Simulation summary

When Hf3Zr3PdSb2 [P-62m] is calculated with mBEEF, the density of states N(E) averaged over approximately E_F ± 0.2 eV is 0.650 states/eV per atom.
We ran DFT (r2SCAN) on Cu3AsS4 [P-43m] and found that its density of states N(E) averaged over approximately E_F ± 0.2 eV is 0.269 states/eV per atom.
We ran r²SCAN-L on TlBi [I4/m] and found that its density of states N(E) averaged over approximately E_F ± 0.2 eV is 0.587 states/eV per atom.
We ran DFT-PBEsol on Mn3Pt [Pm-3n] (remark: not the ground state) and found that its density of states N(E) averaged over approximately E_F ± 0.2 eV is 1.430 states/eV per atom, its spin polarization around the Fermi energy is 7.38 % and its highest spin magnetic moment among all atomic sites is 0.527 Bohr magnetons. In the lab, Mn3Pt (Cu3Au type, Pm-3m) shows an ordered moment of 3 μB (for Mn, 77 K, atomically ordered).
We ran DFT (r2SCAN) on C54 TiGe2 (+1% uniaxial strain parallel to [100]) and found that its density of states N(E) averaged over approximately E_F ± 0.2 eV is 0.331 states/eV per atom, its elastic strain energy is 0.981 meV per atom and its uniaxial normal stress (compression negative) is 2.098 GPa.
When ordered In0.5Ga0.5Sb [P4/mmm] (under uniaxial strain of +3% in the [110] direction, other dimensions fixed) is calculated with LDA (VWN), the density of states N(E) averaged over approximately E_F ± 0.2 eV is 0.620 states/eV per atom and the average Fermi velocity is 8.335 10⁵ m/s.
We ran DFT (r2SCAN) on TaV2C2 [R-3m] ((11-20) plane strained biaxially by -0.8%) and found that its density of states N(E) averaged over approximately E_F ± 0.2 eV is 0.479 states/eV per atom, its elastic strain energy is 2.503 meV per atom and its average in-plane stress (σ_xx + σ_yy)/2 (tensile > 0) is -4.548 GPa.
When In4NPAs2 [P3m1] (at 2 GPa) is calculated with hybrid DFT (HSE06), the density of states N(E) averaged over approximately E_F ± 0.2 eV is 0.049 states/eV per atom.
When TaCoIr [P63/mmc] is calculated with DFT (r2SCAN), the density of states N(E) averaged over approximately E_F ± 0.2 eV is 0.681 states/eV per atom.
When Ta3Ru [Pm-3n] is calculated with hybrid DFT (HSE06), the density of states N(E) averaged over approximately E_F ± 0.2 eV is 0.470 states/eV per atom.
We ran DFT (LDA) on FeCoPtPd [Pmmm] and found that its density of states N(E) averaged over approximately E_F ± 0.2 eV is 0.803 states/eV per atom, its average Fermi velocity is 3.345 10⁵ m/s, its spin polarization around the Fermi energy is -51.39 %, its highest spin magnetic moment among all atomic sites is 2.879 Bohr magnetons, its E_MAE (easy axis > 0) is 0.399 meV per atom and its uniaxial magnetocrystalline anisotropy constant K_u (positive for easy axis) is 4.903 MJ/m³.
When Ti3Sn [Cmcm] (at 8 GPa) is calculated with DFT (LDA), the density of states N(E) averaged over approximately E_F ± 0.2 eV is 0.857 states/eV per atom.
When Pd4In3 [I4/mmm] is calculated with r²SCAN+rVV10, the density of states N(E) averaged over approximately E_F ± 0.2 eV is 0.391 states/eV per atom.
When Ti6C [P-31m] (in the unit cell of Sc6C) is calculated with MS0, the density of states N(E) averaged over approximately E_F ± 0.2 eV is 0.944 states/eV per atom.
When RuPtCoAl3 [P4mm] ((001) plane strained biaxially by -1.5%) is calculated with DFT-PBEsol, the density of states N(E) averaged over approximately E_F ± 0.2 eV is 0.361 states/eV per atom, the spin polarization around the Fermi energy is 5.50 %, the highest spin magnetic moment among all atomic sites is 0.259 Bohr magnetons, the elastic strain energy is 6.619 meV per atom and the average in-plane stress (σ_xx + σ_yy)/2 (tensile > 0) is -5.391 GPa.
We ran DFT (r2SCAN) on MnPd2Ga [Fm-3m] and found that its density of states N(E) averaged over approximately E_F ± 0.2 eV is 0.428 states/eV per atom, its average Fermi velocity is 7.764 10⁵ m/s, its spin polarization around the Fermi energy is -18.07 % and its highest spin magnetic moment among all atomic sites is 4.102 Bohr magnetons.
We ran hybrid DFT (HSE06) on AlNb2Mo [P4/mmm] and found that its density of states N(E) averaged over approximately E_F ± 0.2 eV is 0.489 states/eV per atom and its average Fermi velocity is 4.535 10⁵ m/s.
When BaRuO3 [P63mc] ((10-10) plane strained biaxially by +3%) is calculated with SOGGA, the density of states N(E) averaged over approximately E_F ± 0.2 eV is 0.655 states/eV per atom.
When MnAg5 [Cmmm] is calculated with HISS, the density of states N(E) averaged over approximately E_F ± 0.2 eV is 0.258 states/eV per atom, the spin polarization around the Fermi energy is -12.77 % and the highest spin magnetic moment among all atomic sites is 4.745 Bohr magnetons.
We ran DFT-PBEsol on Hf3Nb3Ge2Si [P-62m] (in the unit cell of Ti3Nb3Ge2Si) and found that its density of states N(E) averaged over approximately E_F ± 0.2 eV is 0.486 states/eV per atom.
When V4ZnAlC2 [P-6m2] (under uniaxial strain of +3% in the [1-100] direction, other dimensions fixed) is calculated with HISS, the density of states N(E) averaged over approximately E_F ± 0.2 eV is 0.452 states/eV per atom, the elastic strain energy is 10.74 meV per atom and the uniaxial normal stress (compression negative) is 9.541 GPa.
When CoNiAl2 [I4/mmm] is calculated with WC, the density of states N(E) averaged over approximately E_F ± 0.2 eV is 0.697 states/eV per atom.
When LaCuCoP2 [I-4m2] is calculated with DFT (LDA), the density of states N(E) averaged over approximately E_F ± 0.2 eV is 0.520 states/eV per atom.
When Rh2Pd2SbAs [P4mm] is calculated with v2-sregTM, the density of states N(E) averaged over approximately E_F ± 0.2 eV is 0.160 states/eV per atom.